Computed values

Within BEEF-vdW, hexagonal Cd3S2Se [P6_3mc, no. 186] is found to have a cell volume per atom of 27.9 Å³/atom. Within optB88-vdW, trigonal HfPt3S8 [P-3m1, no. 164] (biaxially strained by +3% in the (0001) plane) is found to have a cell volume per atom of 20.4 Å³/atom. BaTcN3 [Cmcm] was studied in SevenNet-l3i5 (machine-learned potential), where its cell volume per atom equals 16.9 Å³/atom. PtAg [Pmmn] was studied in PET-OMat-S (machine-learned potential), where its cell volume per atom equals 16.5 Å³/atom. Within HSE06, tetragonal Pt3Ni2Au [P4/mmm, no. 123] (at 5 GPa) (remark: doubtful) is found to have a cell volume per atom of 14.1 Å³/atom. cubic In4P3Bi [P-43m, no. 215] was studied in GFN1-xTB (tight binding), where its cell volume per atom equals 30.0 Å³/atom. Within r2SCAN, In5P2AsN2 [R3m] is found to have a cell volume per atom of 21.9 Å³/atom. triclinic V2TaWGe8 [P-1, no. 2] was studied in N12, where its cell volume per atom equals 14.7 Å³/atom. Within Stillinger-Weber (force field), rhombohedral ordered Cd0.5Hg0.5Se0.5Te0.5 [R3m, no. 160] is found to have a cell volume per atom of 30.8 Å³/atom. Sn3S4Se2 [Cm] was studied in r²SCAN+rVV10+SOC, where its cell volume per atom equals 24.2 Å³/atom. hexagonal Nb4GaC2P [P-6m2, no. 187] was studied in HSE06, where its cell volume per atom equals 13.9 Å³/atom. Within LDA, Li2Ga2SeTe3 [C2] is found to have a cell volume per atom of 26.7 Å³/atom.